Computed values

crystal  symmetry  system  functional  remark  result
Li5Mg  P-62m  (10-10) surface, 9.1 Å film  DFT-PBE  -  D(E) averaged from about 0.2 eV below to about 0.2 eV above E$_{F}$ 0.552 states/eV per atom
Ag$_{3}$Pd(111) surface  Pm-3m  4.7 Å thin film  RPBE  doubtful  D(E) averaged from about 0.2 eV below to about 0.2 eV above E$_{F}$ 0.373 states/eV per atom
NbMo$_{2}$(100) surface  Fmmm  6.3 Å thin film  RPBE  -  D(E) averaged from about 0.2 eV below to about 0.2 eV above E$_{F}$ 1.321 states/eV per atom
Ti2HfCN2  I4/mmm  -  DFT-PBEsol  -  D(E) averaged from about 0.2 eV below to about 0.2 eV above E$_{F}$ 0.375 states/eV per atom
Au$_{2}$AgSn(11-20) surface  P-6m2  8.3 Å thin film  DFT (LDA)  -  D(E) averaged from about 0.2 eV below to about 0.2 eV above E$_{F}$ 0.301 states/eV per atom
Cu2NI  C2  (100) surface, 9.3 Å film  DFT-PBEsol  doubtful  D(E) averaged from about 0.2 eV below to about 0.2 eV above E$_{F}$ 0.360 states/eV per atom
Au3AgIn  P3m1  (11-20) surface, 9.2 Å film  DFT-PBEsol  doubtful: the k-mesh, or the interpolation on it, may be too coarse  D(E) averaged from about 0.2 eV below to about 0.2 eV above E$_{F}$ 0.371 states/eV per atom
AlB2-type scandium diboride(11-20) surface  -  10.9 Å thin film  AM05  doubtful  D(E) averaged from about 0.2 eV below to about 0.2 eV above E$_{F}$ 0.368 states/eV per atom
Hf$_{2}$Ta$_{3}$(100) surface  C2/m  6.9 Å thin film  DFT-PBEsol  -  D(E) averaged from about 0.2 eV below to about 0.2 eV above E$_{F}$ 1.287 states/eV per atom
TiV$_{4}$Si$_{3}$(101) surface  I4/mcm  10.6 Å thin film  DFT-PBE  -  D(E) averaged from about 0.2 eV below to about 0.2 eV above E$_{F}$ 0.868 states/eV per atom
protactinium dicarbide (PaC$_{2}$)  I4/mmm  -  r2SCAN+SOC  -  D(E) averaged from about 0.2 eV below to about 0.2 eV above E$_{F}$ 0.757 states/eV per atom; average Fermi velocity 3.896 10⁵ m/s
TaW  -  (010) thin film, parent-cubic {110} orientation, thickness of about 9 Å, with replacement of the outermost tantalum by molybdenum  DFT-PBE  -  D(E) averaged from about 0.2 eV below to about 0.2 eV above E$_{F}$ 0.706 states/eV per atom
CoPdSi2  P21  (001) surface, 4.7 Å film  DFT-PBE  -  D(E) averaged from about 0.2 eV below to about 0.2 eV above E$_{F}$ 0.559 states/eV per atom
Mo2SiGe  P21  (100) surface, 4.9 Å film  DFT-PBEsol  -  D(E) averaged from about 0.2 eV below to about 0.2 eV above E$_{F}$ 0.680 states/eV per atom
CoNiCu(010) surface  Imm2  3.6 Å thin film  DFT-r2SCAN  -  D(E) averaged from about 0.2 eV below to about 0.2 eV above E$_{F}$ 0.659 states/eV per atom; DOS spin polarization near E$_{F}$ -56.90 %; largest atomic spin magnetic moment 2.043 Bohr magnetons
Zr$_{2}$TaC$_{2}$N(001) surface  I4/mmm  20.5 Å thin film  DFT-r2SCAN  -  D(E) averaged from about 0.2 eV below to about 0.2 eV above E$_{F}$ 0.268 states/eV per atom